At the r2SCAN-D4//ωB97X-D3(BJ) level, e + SiFClBrI → I + SiFClBr+ + 2e (dissociative ionization, gas phase) (remark: not checked against measurements) shows a thermochemical threshold Eth(0 K) of 11.19 eV.
According to r2SCAN-D4//ωB97X-D3(BJ), gaseous GeI⁻ (triplet, anion of: iodogermylidyne radical) (remark: the singlet is spin-contaminated, so the true gap is probably about twice this) has a triplet-to-singlet electronic energy change of 0.21 eV.